Within DFT (r2SCAN), Ca8MgPd2 [C2/m] is found to have an unscreened Drude plasma energy of 2.84 eV, a smallest principal value of unscreened ħω_p of 2.64 eV, a lowest plasmon energy of 8.97 eV, a plasmonic quality factor −ε_1/ε_2 at 633 nm of 1.5, an α_s (opaque sample) of 30 % and a luminous transmittance of a 10 nm thick film of 56 %.